Mn3Ni3AsP2 (P-6) by PBEsol => volume 11.4 Å³ per atom